DFT (PBE) predicts that GeSi₂N₄ (#122) has an E_form of -0.7 eV atom⁻¹.
SevenNet-l3i5 (machine-learned potential) predicts that a two-dimensional structure of WNbS₃Se (#8) (1 layer) (remark: doubtful: it includes the strain energy of another functional's geometry) has an E_form of -0.9 eV atom⁻¹.
DFT-LDA predicts that Ga3AlN4 (C2/m) (remark: doubtful: it includes the strain energy of another functional's geometry) has an E_form of -0.8 eV atom⁻¹.
DFT (PBE) predicts that HfZrSn2S8 (C222) has an E_form of -0.8 eV atom⁻¹.
DFT (PBEsol) gives AlAuTe₂ (#160) an E_form of -0.2 eV atom⁻¹.
DFT (r2SCAN) predicts that PtNiGe (Pmmn) has an E_form of -0.2 eV atom⁻¹.
vdW-DF-cx gives Al₄GeO₈ (#12) (remark: doubtful: it includes the strain energy of another functional's geometry) an E_form of -2.8 eV atom⁻¹.
DFT (PBE) predicts that ordered Hf₀.₅Zr₀.₅C (#166) has an E_form of -1.0 eV atom⁻¹.
PET-OMAD-S (machine-learned potential) gives TiSi₃C₄ (#156) an E_form of -0.2 eV atom⁻¹.
DFT (PBE) predicts that MnK₂Te₂ (#72) has an E_form of -0.8 eV atom⁻¹.
DFT (PBEsol) gives ordered Hf₀.₄Zr₀.₆N (#71) an E_form of -2.0 eV atom⁻¹.
MACE-MPA-0 (machine-learned potential) predicts that Al5As2Sb3 (I-4m2) has an E_form of -0.3 eV atom⁻¹.